formula	symmetry	functional	remark	enthalpy of mixing ΔH$_{mix}$ from the Pm end members PtPdNi$_{2}$Ge$_{4}$ and PtPdNi$_{2}$Si$_{4}$ [meV per atom]
PtPdNi$_{2}$SiGe$_{3}$	#6	LAK	doubtful: it includes the strain energy of another functional's geometry	7.091